TaBiS4 [P-6m2, no. 187], substitutional tin on the bismuth site (SnBi), site fraction 1/4 by optB88-vdW (remark: doubtful: it includes the strain energy of another functional's geometry) → ΔE_sub -0.70 eV
TiHfS2Se2 [Pm, no. 6], substitutional phosphorus on the sulfur site (PS) (next to 2 Hf and 1 Ti), site fraction 1/8 by SevenNet-l3i5 (machine-learned potential) (remark: doubtful: it includes the strain energy of another functional's geometry) → ΔE_sub 2.05 eV
GaCuI4 [I-4, no. 82], substitutional tin on the gallium site (SnGa), site fraction 1/5 by GGA-PBE → ΔE_sub 0.89 eV
ScGe2SbSe5, Sn substituting for Sb in a sheet, 1 in 4 by PET-OMAD-S (machine-learned potential) → ΔE_sub -0.49 eV
ZrGe3O8 [Immm, no. 71], substitutional bismuth on the germanium site (BiGe) (site 2 of 2), site fraction 1/6 by SevenNet-l3i5+D3(BJ) (machine-learned potential) → ΔE_sub 2.87 eV
RhCuAl4 [I422], Sn substituting for Al, 1 in 16 by SevenNet-l3i5 (machine-learned potential) → ΔE_sub 0.59 eV
defect chalcopyrite Ga2ZnS4, substitutional cadmium on the zinc site (CdZn), site fraction 1/5 by PBEsol+D3 (remark: doubtful: it includes the strain energy of another functional's geometry) → ΔE_sub 0.37 eV
β-GaS [P6_3/mmc, no. 194], substitutional tin on the gallium site (SnGa), (0001)-oriented, in-plane biaxial strain of +1%, 1 of 16 sites doped by PBE+D3(BJ) → ΔE_sub 1.76 eV